Calculated properties

formula	symmetry	case	method	formation energy [eV]
Zr3SSe4Te	P3m1	neutral Te-on-Se antisite (site 3 of 4), 36-atom host supercell, chemical potentials taken from the elemental phases	r2SCAN+D3(BJ)	0.84